First-principles data

[r2SCAN] RuAl (space group Pm-3m), free-standing 1.04 nm thick (100) film, 7 atomic layers, both faces Al-terminated, with 5.6 N atoms/nm² adsorbed in an ordered layer on the top face (remark: not checked against measurements): E_ads per N atom (vs. ½ N2, negative = exothermic, ZPE excluded) = -0.06 eV
[PBEsol on rescaled r2SCAN geometries] Ir (space group Fm-3m, cubic), free-standing (100) slab, 0.77 nm thick,, 4 atomic planes, ordered array of 6.7 N adatoms per nm² on the upper surface (remark: not checked against measurements): E_ads per N atom (vs. ½ N2, negative = exothermic, ZPE excluded) = -0.42 eV
[PBEsol on rescaled r2SCAN geometries] Ru (space group P63/mmc, hexagonal), free-standing (0001) slab, 1.71 nm thick,, 8 atomic planes, ordered array of 7.9 N adatoms per nm² on the upper surface (remark: not checked against measurements): E_ads per N atom (vs. ½ N2, negative = exothermic, ZPE excluded) = -0.86 eV
[r2SCAN] Al3Sc (space group Pm-3m, cubic), free-standing (111) slab, 1.18 nm thick,, 5 atomic planes, ordered array of 3.5 N adatoms per nm² on the upper surface (remark: not checked against measurements): E_ads per N atom (vs. ½ N2, negative = exothermic, ZPE excluded) = -1.39 eV